First-principles data

[DFT (PBEsol)] HgMg2STe2 (Imm2, #44): formation energy = -0.7 eV/atom
[TPSSh] AuLaO2 (P6_3/mmc, #194): computed energy band gap = 3.4 eV
[DD-r2SCANH] Al5InAs3P3 (P3m1, #156), biaxial ε_∥ = -2%, (0001) plane: computed energy band gap = 1.3 eV
[DFT (PBEsol)] AlV3Nb2 (R-3m, #166), biaxial ε_∥ = +1.2%, (11-20) plane: volume = 15 Å^3/atom